{"formula": "NbS2 (niobium sulfide)", "sg": "Pa-3", "case": "at 8 GPa", "xc": "PET-OMat-S (machine-learned potential)", "remark": "doubtful: it includes the strain energy of another functional's geometry", "enthalpy referenced to the 2H polymorph with trigonal prismatic coordination [meV atom⁻¹]": 382.4}
{"formula": "1T-WS2", "sg": "P-3m1", "case": "at 1 GPa", "xc": "LAK", "remark": "doubtful: it includes the strain energy of another functional's geometry", "enthalpy referenced to the 2H polymorph with trigonal prismatic coordination [meV atom⁻¹]": 334.0}